Computed values

Calculations on Ru(0001) under 1.5% of biaxial tension with r²SCAN+rVV10 yield an ε$_d$ (surface-layer Ru, E$_F$ = 0) of -1.52 eV.